crystal & symmetry & system & theory & remark & result & experiment \\
\hline
monoclinic WTaGeSi3 & Cm, #8 & - & DFT (PBEsol) & - & lowest optical phonon at the zone centre (negative if imaginary) 139.5 cm⁻¹; electron-phonon coupling constant λ 0.228; electrons' mean free path at 300 K 13.71 nm & - \\
monoclinic Ir3Al5 & P2/m, #10 & - & HSE06 hybrid DFT & without LO-TO splitting & highest zone-center phonon 450 cm⁻¹ & - \\
cubic HfAuSn & F-43m, #216 & - & DFT-LDA & without LO-TO splitting & highest zone-center phonon 164 cm⁻¹ & - \\
hexagonal NaBeAs & P63/mmc, #194 & on the lattice of NaBeSb & DD-r2SCANH & - & computed smallest direct gap 2.116 eV & - \\
orthorhombic Na2AgP & Cmcm, #63 & - & DSH & - & computed smallest direct gap 1.470 eV & - \\
triclinic CuHg2GaSe3S & P1, #1 & - & DFT (PBEsol) & - & bulk modulus 62 GPa & - \\
trigonal AlSc2In3N6 & P3m1, #156 & - & r2SCAN meta-GGA & - & density 6.570 g/cm³; mean distance to the nearest neighbour 2.235 Å; lattice constant a 3.198 Å; lattice constant c 15.56 Å; mean distance from the Al site to its 6 nearest neighbours 2.155 Å & - \\
monoclinic Rb2TeSOF4 & Cm, #8 & - & DFT (PBEsol) & doubtful & hole mass (harmonic mean over directions) 6.690 m_e & - \\
cubic K2HgSe & Fm-3m, #225 & - & PET-MAD-S 1.6 (machine-learned potential) & - & bulk modulus 19 GPa & - \\
AgCuCdSnSeS3 & P1 & - & r2SCAN meta-GGA & - & hole mass (harmonic mean over directions) 0.248 m_e; highest zone-centre vibration of the computed cell 316.4 cm⁻¹; energy of mixing from AgCuCdSnSe4 and AgCuCdSnS4 in the I-4 structure 1.784 meV/atom & - \\
rhombohedral Cd5SSeTe3 & R3m, #160 & +0.8% uniaxial strain along [0001] & r2SCAN meta-GGA & - & computed smallest direct gap 0.554 eV & - \\
cubic K (potassium metal) & Im-3m, #229 & - & DFT-LDA & - & density of states within about 0.2 eV of the Fermi level 0.770 states/eV per atom; mean Fermi velocity 8.167 10⁵ m/s; Drude plasma energy (mean over directions) 4.105 eV; resistivity times mean free path, ρλ (mean over directions) 22.92 10⁻¹⁶ Ω m² & plasma energy 3.84 eV (300 K, extrapolated from infrared, Drude fit from infrared) \\